gaseous AlCl(NiPr2) (name: chloro(diisopropylamido)aluminium) was studied in ωB97M-V//ωB97X-D3(BJ), where its Al 3s weight in the excess-electron MO of the relaxed anion equals 48 %, its Al 3p weight in the excess-electron MO of the relaxed anion equals 29 %, its Cl 3p weight in the excess-electron MO of the relaxed anion equals 10 %, its proportion of the added electron's orbital lying outside the occupied shells of the free atoms at the optimized anion geometry equals 4 % and its root-mean-square orbital radius r_rms of the excess electron (relaxed anion) equals 2.0 angstrom.
gaseous AlMe(OAc) (name: (acetato)(methyl)aluminium) was studied in ωB97M-V//ωB97X-D3(BJ), where its Al 3s weight in the excess-electron MO of the relaxed anion equals 38 %, its Al 3p weight in the excess-electron MO of the relaxed anion equals 36 %, its C 2p weight in the excess-electron MO of the relaxed anion equals 10 %, its proportion of the added electron's orbital lying outside the occupied shells of the free atoms at the optimized anion geometry equals 7 % and its root-mean-square orbital radius r_rms of the excess electron (relaxed anion) equals 2.1 angstrom.